Simulation summary

Compound & Space group & System & Functional & Remark & Result \\
\hline
pristine rutile GeO$_2$(110) & - & etch step *Ge + *OH + HF(g) → *Ge-F + H2O(g) (HF turning OH into H2O; once the site has reacted with 1 HF), 1.07 nm² supercell & RPBE//r2SCAN+rVV10 & not checked against measurements; sensitive to the slab's thickness & ΔE$_{ads}$ before reaction (negative if bound) -0.08 eV; reaction energy at infinite separation of both reactants and products 1.15 eV; most favorable ΔE$_r$ among the sites examined, with reactants and products both at infinite separation 0.09 eV; ΔE$_{rxn}$ (separated reactants → adsorbed products, before desorption) 0.00 eV \\
amorphous mixed oxide of indium, gallium and zinc in the atomic proportions 3:1:1 & - & O atom (bonded to 3 In and 1 Zn; 3.61 Å from the defect) at an O vacancy (charge 0; the missing O was bonded to 1 In and 3 Zn; nearest metals In at 1.2 Å, Zn at 2.0 Å, Zn at 2.4 Å, Zn at 2.8 Å and Zn at 3.3 Å) & DFT (r2SCAN) & not checked against measurements; a learned potential made the glass; with the core hole its sign may differ & initial-state ΔBE(O 1s) vs. the O mean in the defect-free film -0.14 eV; O 1s binding energy shift without final-state effects, relative to the same atom in the absence of the defect -0.11 eV \\
V(NEtMe)4 adsorbed on α-cristobalite SiO2(101) with 4.9 single silanols per nm² & - & molecular adsorption, coverage 0.61 nm⁻² & HSE06-D3//r2SCAN+rVV10 & the same calculation in r2SCAN+rVV10 missed its lab check & adsorption energy (negative if bound) -1.11 eV \\
La-doped m-HfO$_2$ (space group P21/c), 6.25 cat.% La, with 1.56% compensating and 1.56% uncompensated vacancies on the O sites & - & relaxed lattice parameters and positions (zero stress), one Hf$_{30}$La$_2$O$_{62}$ SQS, no configurational averaging & r2SCAN+rVV10 & not checked against measurements & calculated band gap (counting any defect levels) 0.70 eV \\
otherwise H-covered 4H-SiC(000-1) & - & reaction SiH2Cl2(g) → SiH2Cl* + Cl* (dissociative adsorption) at two neighbouring top atoms (bare C and bare C), 0.98 nm² cell & r2SCAN+rVV10 & this method missed its lab check on barriers; a barrierless path may exist; a spin crossing wasn't calculated; its electronic state is in doubt & surface reaction barrier from the adsorbed reactant, E$_{act}$ 0.42 eV; relative energy of the transition state (zero = separated reactants) 0.05 eV; activation energy of the reverse reaction 2.83 eV; overall reaction barrier, maximum energy rise from any state to a subsequent state 0.42 eV \\
non-crystalline SiBCN with 8 atom % H (represented by Si$_{28}$B$_{24}$N$_{54}$C$_8$H$_{10}$) & - & reaction Si-C + H2O → Si-OH + H-C of one molecule with one Si-C bond, at one 1.82 Å bond picked for a low transition state, with the attacked Si bonded to 3 N and 1 C, and the leaving C to 1 B and 2 Si at angles of 106° and 133° to the bond, in the product & r2SCAN+rVV10 & the glass is a bond-switching model; other bonds change too; the attacked bond doesn't fully break & leaving-group distance d(Si–C_lg) at the attacked Si 1.96 Å; internuclear distance r between the attacked silicon and the oxygen of the attacking molecule 1.77 Å; distance d(O–H) between the molecule's O and the H being transferred 2.35 Å; C(leaving)–H(transferred) distance 1.11 Å \\
beta-Si3N4 & P63/m & Ag on Si's site, in its lowest form at each charge & hybrid DFT (HSE06) & not checked against measurements & lowest principal elastic dipole moment at charge -3 and E$_F$ = E$_v$ (positive sign: defect expands the lattice) 18.0 eV; middle principal elastic dipole moment at charge -3, Fermi level at VBM (sign convention: positive expands the crystal) 30.8 eV; elastic dipole tensor, max. principal value (q = -3, E$_F$ at VBM, > 0 for expansion) 31.7 eV \\
one CO molecule on free-standing nanoporous graphene (a C10 unit of two fused rings removed, 8 edge atoms each passivated by one H) & - & at the penetration transition state & r2SCAN+rVV10 & - & vertical distance from the center of mass (COM) to the sheet's midplane 0.11 Å; COM-to-defect-center distance projected onto the sheet plane 0.02 Å; acute angle between the line from the molecule's O to its C and the sheet's normal 24 degrees; q$_{Bader}$(molecule) -0.02 e; d$_{min}$(C_mol–H_sheet) 2.40 Å; d$_{min}$(O_mol–H_sheet) 2.38 Å \\
the gas-phase dissociative ionization e⁻ + CF3CH2CHF2 → CHF2CH2CF2 + F⁺ + 2 e⁻ & - & parent molecule: 1,1,1,3,3-pentafluoropropane & ωB97M-V//ωB97X-D3(BJ) & - & thermochemical onset at 0 K 22.85 eV \\
electron-impact fragmentation of MoOCl gas into the cation MoCl⁺ and the atomic anion O⁻ & - & - & r2SCAN-D4//ωB97X-D3(BJ) & not checked against measurements & thermochemical onset at 0 K 13.11 eV \\
low-density a-InGaZnO$_4$ model with ρ = 4.75 g·cm⁻³ & - & O atom (bonded to 1 In and 2 Ga; 3.36 Å from the defect) at interstitial H (charge -1; as a hydroxyl; nearest metals Ga at 2.3 Å, In at 2.6 Å, Zn at 3.0 Å, Ga at 3.1 Å and In at 3.1 Å) & DFT (r2SCAN) & not checked against measurements; a learned potential made the glass; metals trap two of the electrons, and in HSE06 such forms are almost never as stable as charge +1; without the cell's charged background, about 0.2 eV higher per unit of positive charge; with the core hole its sign may differ & initial-state ΔBE(O 1s) vs. the O mean in the defect-free film -0.16 eV; O 1s binding energy shift without final-state effects, relative to the same atom in the absence of the defect -0.11 eV \\
gas-phase dissociation InH3(OMe2) → InH2(OMe2) + H & - & - & r2SCAN-D4//ωB97X-D3(BJ) & not checked against measurements & BDE at 0 K 3.03 eV \\
W & Im-3m, no. 229 & (112)[-1-11] shear loading, all other σ$_{ij}$ = 0 & DFT-PBEsol & not checked against measurements & engineering shear strain at peak shear stress 17.5 % \\
bare (0001) face of ruthenium & - & reaction [C4H9S]* + AlCl3 → Cl* + [C4H9S]AlCl2 at a full inhibitor layer of butanethiol (bound by BuSH → C4H9S* + ½ H2; 5.7 per nm²), surface cell area 1.57 nm² & rev-vdW-DF2//r2SCAN+rVV10 & not checked against measurements; the separated products may be too high & reaction energy including product desorption, relative to the separated reactants 1.29 eV \\
Ru2Al3 & I4/mmm & (100) top surface, current in that plane and perpendicular to [010], single crystal with fully diffuse surfaces & r2SCAN + a Boltzmann size-effect model & not checked against measurements; its bulk resistivity comes from a calculation that missed its lab check & film resistivity ρ at t = 5 nm, T = 295 K 57.4 μΩ·cm; film resistivity ρ at t = 10 nm, T = 295 K 40.1 μΩ·cm; film resistivity ρ at t = 20 nm, T = 295 K 30.6 μΩ·cm \\
single iron adatom on suspended monolayer InSe without defects & - & adsorbed state, relaxed & r2SCAN+rVV10 & this method missed its lab check & vertical distance from the sheet midplane 2.93 Å \\
second transition state in the aqueous cleavage of the Si-O bond of SiH3-OH by HF with H3O⁺ & - & 3 further explicit waters, etchant at 1 mol/L, its parts already together, associative path; at this point: Si-O breaks and H transfer & B3LYP-D4/C-PCM & - & silicon–oxygen separation along the bond to the leaving group 2.368 Å; imaginary frequency (absolute value) 334 cm-1 \\
rock-salt MgO & - & point defect Cr$_{Mg}$, energetically preferred configuration in each charge state & hybrid DFT (HSE06) & not checked against measurements & transition level ε(+/0) measured from the VBM 4.48 eV; pressure coefficient of the (+1/0) transition level relative to the valence band maximum 25 meV/GPa; pressure dependence of the (+1/0) level depth below E$_C$, d(E$_C$ − E$_T$)/dP 40 meV/GPa \\
amorphous mixed oxide of indium, gallium and zinc in the atomic proportions 2:2:1 & - & O atom (bonded to 1 Ga and 2 Zn; 2.49 Å from the defect) at interstitial H (charge -1; as H on metal; nearest metals Ga at 1.7 Å, Zn at 1.8 Å, Zn at 2.7 Å, Ga at 3.0 Å and Ga at 3.1 Å) & DFT (r2SCAN) & such values missed their lab check; a learned potential made the glass; usually not the lowest form at this charge & ¹⁷O C_Q 4.30 MHz; quadrupolar asymmetry 0.58 \\
Rh on Pd's site in free-standing monolayer PdS2 (pentagonal) & - & - & hybrid DFT (HSE06) & the carrier is lower when delocalised; such values missed their lab check & transition level ε(+/0) measured from the VBM -0.41 eV; transition level ε(+/0) measured down from the CBM 2.60 eV; ε(+1/0) − E$_{vac}$ -6.62 eV \\
Rh & Fm-3m, no. 225 & unsupported 1.71-nm-thick nanosheet with (100) faces, made, 9 ML thick & PBEsol on rescaled r2SCAN geometries & not checked against measurements & energy per atom relative to the bulk crystal at 0 K 0.277 eV/atom; effective surface energy γ$_{eff}$ at 0 K (excess energy per nominal area) 2.80 J/m² \\
PdF$_4$ & Fdd2, no. 43 & - & RPBE//rev-vdW-DF2 & not checked against measurements; counts from a falsely ferromagnetic state of an element & ΔH$_f$ -1.08 eV/atom \\
AlI$_3$(ads) on RhAl(110) with Al/Rh termination & - & - & rev-vdW-DF2 & some starts fell apart, so it may be short-lived & change in zero-point energy upon adsorption 0.01 eV; Bader charge on the adsorbate (net) 0.27 e; ΔΦ upon adsorption (1 adsorbate per 1.01 nm²) -0.35 eV; upper end of the adsorbate's harmonic vibrational spectrum 326 cm-1 \\
[Ga(C$_2$F$_3$O$_2$)(H$_2$O)$_5$]²⁺ complex in water & - & octahedral, singlet, ligand bound by 1 carboxyl O; ligand, in any protonation state: trifluoroacetate & ωB97M-V/SMD//B3LYP-D4 with no outer waters & - & E(HOMO) -11.468 eV; orbital energy of the possibly diffuse LUMO 0.188 eV; continuum solvation energy -1052.6 kJ/mol; μ about the COM 27.93 D \\